First-principles data

formula & symmetry & case & functional & remark & result \\
\hline
AtI3 & Cmc2_1 & - & r2SCAN+D3(BJ) & without LO-TO splitting & highest optical phonon frequency at Γ 142 1/cm \\
MgLaCuZn & F-43m & - & PBEsol & - & formation energy per atom -0.21 eV atom⁻¹ \\
RhAgK2F6 & Fm-3m & - & LDA & doubtful & direction-averaged optical dielectric constant 3.638; static refractive index n(0) averaged over directions 1.907 \\
VAg2 & Cmcm & - & r2SCAN & not the ground state; doubtful; without LO-TO splitting & highest optical phonon frequency at Γ 219 1/cm \\
BaAgSn & P-6m2 & - & HSE06 & doubtful: it includes the strain energy of another functional's geometry & formation energy per atom -0.52 eV atom⁻¹ \\
AuAgPt2Zr8 & I4/mmm & - & MACE-MPA-0 (machine-learned potential) & - & lowest q = 0 optical phonon frequency ν_opt (minus sign if imaginary) 51.71 1/cm \\
Ga2Zr6P & P-62m & - & LDA & - & DOS near E_F (about ±0.2 eV) 0.962 states/eV per atom \\
ZnHgSTe & I2_12_12_1 & [001] axis strained uniaxially by +0.75% & PBEsol & - & lowest q = 0 optical phonon frequency ν_opt (minus sign if imaginary) 34.12 1/cm; κ_l,avg (300 K) 1.758 W m⁻¹ K⁻¹; orientation-averaged phonon thermal conductivity at 300 K for isotopically pure material 1.773 W m⁻¹ K⁻¹ \\
Fe2RuCoSr2Si4 & C222 & - & LDA & doubtful: it includes the strain energy of another functional's geometry & formation energy per atom -0.57 eV atom⁻¹ \\
ordered GeS0.5Te0.5 & Cm & - & mTASK & - & calculated electronic band gap 0.84 eV \\
Pb2CdMgP4 & I-4 & - & PET-OMat-S+D3(BJ) (machine-learned potential) & - & bulk elastic modulus 53 GPa \\
AlYSc3N5 & I4mm & - & LDA & - & volume 11.1 Å3/atom \\